compound	symmetry	functional	calculated band gap [eV]
triclinic Mg8AgLu2LiS12	P1	HSE	3.52
triclinic Sn4Si2TeSe2S5	P1	r2SCAN+rVV10	1.68
Cu2Ti2SnO8	C2/m	r2SCAN+U	2.16
tetragonal GaAgSi2P4	I-4	an optimally tuned hybrid with spin-orbit coupling	1.77